DFT results

## ordered PbMo0.5W0.5O4 [No. 82], neutral oxygen-site vacancy (next to 1 W), 24-atom cell
PBEsol results
mean outward shift of the defect site's first shell of neighbours: -0.168 Å
largest shift of a host atom: 0.664 Å

## ZnBi2O6 [Pmn21]
PBEsol results
density: 8.006 g/cm³
mean distance to the nearest neighbour: 2.081 Å
lattice constant a: 7.862 Å
lattice constant b: 5.745 Å
lattice constant c: 5.321 Å
mean distance from Zn to its 6 nearest neighbours: 2.123 Å

## rocksalt PbTe, (001) surface, 12.9 Å film
WC results
surface energy: 0.22 J/m2

## ordered W0.5Mo0.5Se1.5Te0.5 [No. 156]
r2SCAN+D3(BJ) results
lattice constant a: 3.357 Å
lattice constant c: 26.65 Å